[MGGAC] AlN, +2% uniaxial strain along [0001], other dimensions held: calculated Eg^dir = 5.367 eV [measured: unstrained AlN (P63mc): band gap = 6.02 eV (298 K, direct)]
[DFT-PBEsol] CdZn4S3Te2 in R3m, rhombohedral, -0.75% biaxial strain in the (11-20) plane: calculated Eg^dir = 0.313 eV
[DFT-HSE06] Be2Mg2Se3Te in R3m, -1% uniaxial strain along [1-100]: calculated Eg^dir = 1.946 eV
[HSE06+D3(BJ)] LiSO3F in C2/m, monoclinic, -1.5% biaxial strain in the (001) plane: calculated Eg^dir = 8.241 eV, E_strain = 0.997 meV/atom, ⟨σ∥⟩ (tension positive) = -0.835 GPa
[mBEEF] orthorhombic LaYO3 in Pnma, orthorhombic, +1.2% biaxial strain in the (001) plane: calculated Eg^dir = 4.870 eV
[DFT-HSE06] Sr2CdBi2 in Cmc2_1, orthorhombic, on the lattice of Sr2MgBi2: calculated Eg^dir = 0.443 eV
[DFT-HSE06] Al2GaB2P5 in Cm, +4.5% uniaxial strain along [010], other dimensions held: calculated Eg^dir = 1.554 eV, E_strain = 19.51 meV/atom, uniaxial stress (tension positive) = 8.043 GPa
[r2SCANh] MgScNO in P4/mmm, tetragonal: calculated Eg^dir = 1.968 eV